With DFT-PBEsol, we obtain for tetragonal K2Na2SeTe in P4mm a bulk modulus of 20 GPa.

Calculations on BaPdZnAl in R3m with DFT-PBEsol yield a bulk modulus of 54 GPa.

With DFT-r2SCAN, we obtain for rhombohedral BiAlO3 in R3c a bulk modulus of 139 GPa.

With PET-OMat-S (machine-learned potential), we obtain for tetragonal MgZn2Se3 in I-4m2 a bulk modulus of 52 GPa.

With DFT-PBEsol, we obtain for hexagonal ZrMoN2 in P-6 a bulk modulus of 282 GPa.

Calculations on tetragonal Nb3NiMo4 in P4/mmm with PET-OMat-S (machine-learned potential) yield a bulk modulus of 211 GPa.

With DFT-PBEsol, we obtain for tetragonal YPd2P2 in P4/mmm a bulk modulus of 142 GPa.

With DFT-r2SCAN, we obtain for monoclinic CaWO4 in P2/c a bulk modulus of 84 GPa. When CaWO4 (I41/a) is measured, the bulk modulus is 78 GPa.

Calculations on orthorhombic AlGaSbBi in I212121 with DFT-PBEsol yield a bulk modulus of 47 GPa.

With PET-OMat-S (machine-learned potential), we obtain for tetragonal Pd3Ga2 in I4/mmm a bulk modulus of 135 GPa.

With HSE12, we obtain for Mg2Al3In3 in C222 a bulk modulus of 52 GPa.

Calculations on Sn3Si2Ge in Imm2 with PET-OMat-S+D3(BJ) (machine-learned potential) yield a bulk modulus of 54 GPa.

With DFT-PBEsol, we obtain for Zn8Al in I4/mmm a bulk modulus of 87 GPa.

Calculations on monoclinic Fe3Ni2 in C2/m with DFT-r2SCAN yield a bulk modulus of 188 GPa. In the lab, Fe0.60Ni0.40 (alloy, Fm-3m) shows a bulk modulus of 129 GPa (paramagnetic-state modulus).

Calculations on tetragonal Fr2PI4Br in I4mm with PBE0 yield a bulk modulus of 7 GPa.

Calculations on trigonal MgAs2O6 in P-31m with DFT-PBEsol yield a bulk modulus of 141 GPa.

With DFT-PBEsol, we obtain for Cs2ScLuS4 in P-3m1 a bulk modulus of 49 GPa.

Calculations on rhombohedral ZnHg3SeTe3 in R3m with PET-MAD-S 1.6 (machine-learned potential) yield a bulk modulus of 43 GPa.

With DFT-PBEsol, we obtain for monoclinic MgCdZnTe2Se in C2 a bulk modulus of 45 GPa.

With DFT-PBEsol, we obtain for tetragonal Mg4PdGa in I422 a bulk modulus of 62 GPa.

Calculations on BaSbBiO6 in P312 with DFT-HSE06 yield a bulk modulus of 87 GPa.

With DFT-PBEsol, we obtain for AgCuAlGaTe4 in I-4 a bulk modulus of 53 GPa.

With PET-OMat-S (machine-learned potential), we obtain for orthorhombic CaLaMg4 in Immm a bulk modulus of 27 GPa.

With PET-MAD-S 1.6 (machine-learned potential), we obtain for monoclinic YSc3Hf4Ag4 in Cm a bulk modulus of 79 GPa.